DFT results

| Formula | Space group | System | experiment | Theory | Remark | Result |
|---|---|---|---|---|---|---|
| UO₃ | Pnma, orthorhombic | spin polarisation off | UO3 (orthorhombic): density 7.29 g/cm³ | r²SCAN | - | density 6.55 g cm⁻³; cohesive energy 6.73 eV atom⁻¹ |
| Ca2Hg3Tl3 | Im-3m | - | - | r²SCAN | - | density 10.23 g cm⁻³; formation energy with respect to competing phases 38 meV per atom; Fermi-level density of states 0.58 per eV per atom |
| BaZnSi | P6₃/mmc, hexagonal | - | - | r2SCAN+rVV10 | - | net magnetic moment μ 0.00 Bohr magnetons per atom |
| Ba₃Pd₂O₇ | I4/mmm, tetragonal | - | - | r²SCAN | - | modulus of rigidity 55 GPa; elastic modulus 144 GPa |
| WO₂F₂ | P2₁2₁2₁, orthorhombic | - | - | r2SCAN+rVV10 | - | ΔHf -2.54 eV atom⁻¹ |
| LiMn₂Sn₂S₈ | C2, monoclinic | - | - | r²SCAN | the magnetic order is undecided | site magnetic moment (max.) 3.57 μB; magnetization 0.13 T; magnitude of the spin polarization at the Fermi level 63 %; E(lowest non-FM order) − E(FM) -9.9 meV per magnetic atom |
| Rb₂KFeF₆ | I4/m, tetragonal | - | - | HSE06 | - | band gap narrowing due to parallel spin alignment (HSE06) 0.10 eV; HSE06 band gap in the ferromagnetic state 5.32 eV |
| CuPt-ordered In₀.₅Ga₀.₅P | R3m, rhombohedral | - | - | HSE06 | - | net magnetic moment μ 0.00 Bohr magnetons per atom |
| LiHf₃H₈ | Pm-3m, cubic | - | - | r²SCAN | - | net magnetic moment μ 0.00 Bohr magnetons per atom |
| Li₂BaS₂ | I4/mmm, tetragonal | - | - | r2SCANh | - | calculated minimum vertical gap between the valence and conduction bands 2.98 eV; density 3.53 g cm⁻³; formation energy with respect to competing phases 26 meV per atom |
| Nb₉C₈S₂ | P-3m1, trigonal | - | - | PBE | - | net magnetic moment μ 0.00 Bohr magnetons per atom |
| CrOF | I4₁md, tetragonal | - | - | HSE06 | - | calculated minimum vertical gap between the valence and conduction bands 4.55 eV |